Simulation summary

Formula	Symmetry	Case	Method	Remark	Result
strontium calcium cobalt oxide SrCaCo2O4	I4/mmm	+0.75% biaxial strain in the (110) plane	DFT-PBE	-	density of states within about 0.2 eV of the Fermi level 0.666 states/eV per atom; spin polarisation near the Fermi level -74.82 %; largest spin moment on one atom 1.772 μB; energy relative to the unstrained cell 0.700 meV/atom; mean in-plane stress, positive in tension 1.300 GPa
CoNi2Ge6	I4/mmm	+1% biaxial strain in the (001) plane, other dimensions held	DFT-PBE	-	mean distance to the nearest neighbour 2.484 Å; shortest distance from Ni to its first shell of neighbours 2.492 Å; longest distance from Ni to its first shell of neighbours 2.517 Å
Sc2PBr3	P4/mmm	-	DFT-r2SCAN	-	density of states within about 0.2 eV of the Fermi level 0.316 states/eV per atom
indium gallium antimonide In2GaSb3	P3m1	-1% uniaxial strain along [0001]	SevenNet-l3i5 (machine-learned potential)	-	energy relative to the unstrained cell 0.456 meV/atom; uniaxial stress, positive in tension -0.416 GPa
cubic silver tantalate	-	-	GW (G₀W₀@PBE)	-	computed band gap 2.58 eV
Sn6As3I2Cl	C2/m	at 1.5 GPa	DFT-PBE	-	volume 29.4 Å³ per atom
Cu2NCl	C2	-	PET-OMAD-S (machine-learned potential)	-	formation energy 0.28 eV per atom
Nb3AlC2	P63/mmc	+1% biaxial strain in the (0001) plane	CHGNet 0.3.0 (machine-learned potential)	-	energy relative to the unstrained cell 1.127 meV/atom; mean in-plane stress, positive in tension 1.330 GPa
Zn2NCl	P-4m2	-	MACE-MPA-0 (machine-learned potential)	-	volume 18.0 Å³ per atom
SiGe5N8	Pm	-	DFT-PBEsol	doubtful	hole mass (harmonic mean over directions) 5.821 m_e
MoNbS2Se2	P3m1	-	DFT (LDA)	-	density of states within about 0.2 eV of the Fermi level 0.463 states/eV per atom
Ge2BiSb3Te8	R3m	+0.5% biaxial strain in the (0001) plane	PET-MAD-S 1.6 (machine-learned potential)	-	energy relative to the unstrained cell 0.216 meV/atom; mean in-plane stress, positive in tension 0.234 GPa